## La₃RhSe₂ (lanthanum rhodium selenide) (#139), (100) facet, d_slab = 8.5 Å
HSE06 results
work function: 2.75 eV

## TiPt₃Si₆ (titanium platinum silicide) (#156), (112̄0) facet, d_slab = 7.6 Å
HSE06 results
work function: 4.82 eV

## Ga₂S₃ (gallium sulfide), zinc substitutional on gallium (6-fold site) in a sheet, sublattice concentration 1/16
HSE06 results
remark: doubtful
work function: 7.25 eV

## intermetallic MgHfSn₂ (#166), (101̄0) facet, d_slab = 4.8 Å
PBEsol results
work function: 4.15 eV

## Fe₃N₂ (iron nitride) (#62), (001) facet, d_slab = 16.5 Å
HSE06 results
work function: 4.37 eV

## intermetallic La₄Y₄Sc (#139), (100) facet, d_slab = 10.6 Å
vdW-DF results
work function: 2.15 eV

## TaNb₄Ge₃ (tantalum niobium germanide) (#140), (101) facet, d_slab = 9.1 Å
r²SCAN+D3(BJ) results
work function: 4.11 eV

## intermetallic Y₃Ag₂Al (#164), (101̄0) facet, d_slab = 4.4 Å
r²SCAN results
work function: 3.00 eV